Calculated properties

B4HfTa2 [Immm] / a learned potential, at 300 K with vibrations, on a structure that the potential relaxed and DFT didn't / volume at 300 K with vibrations by a learned potential 10.70 Å³ per atom
BaPt2S3 [P41212] / r2SCAN / shear modulus 13 GPa / Young's modulus 37 GPa
GeLuRu [Pnma] / r2SCAN / net moment 0.0 μB/atom
eta-carbide Al2CNiTi3 / r2SCAN / net moment 0.0 μB/atom
pyrite-type As2Ni [Pa-3] / r2SCAN / net moment 0.0 μB/atom
BiCa2F [Cmcm] / r²SCAN+rVV10 / density 5.16 g/cm³ / energy above competing phases 8 meV/atom / cohesive energy 4.24 eV/atom
TaMo [Pm-3m] / r2SCAN / energy of formation -0.2 eV/atom
HISSr [P63mc] / r²SCAN+rVV10 / volume 29 Å³/atom
Ir2LaO6 [P-31m] / r2SCAN / density 8.38 g/cm³ / energy above competing phases 56 meV/atom / cohesive energy 5.57 eV/atom
C6Hf5Nb [C2/m] / r2SCAN / shear modulus 205 GPa / Young's modulus 487 GPa
thortveitite-type In2O7Si2 / GW (G0W0@r²SCAN) / theoretical band gap 5.7 eV
SrV2O5 [Pmmn] / r²SCANh / band gap by r2SCANh 2.50 eV / excess of the least direct gap over the band gap by r2SCANh 0.04 eV
LiIr2O6 [P42/mnm], double counting: following, bands: pbesol, kelvin: 600 / PBEsol+DMFT at 600 K / magnetic ions' share of the states at the poorer edge of the gap by DMFT, taken as 0 if there is no gap or a wide band sets it 0.00 %
SrZnSnSe4 [Ama2], (110) surface / r²SCAN+rVV10 / surface energy 0.4 J/m2
Rb3BP2 [C2/c] / r2SCAN / density 2.79 g/cm³ / energy above competing phases -132 meV/atom / cohesive energy 3.08 eV/atom
Nb2BS [P63/mmc] / r2SCAN / density 6.68 g/cm³ / energy above competing phases -13 meV/atom / cohesive energy 6.50 eV/atom / states at Fermi level 0.32 per eV per atom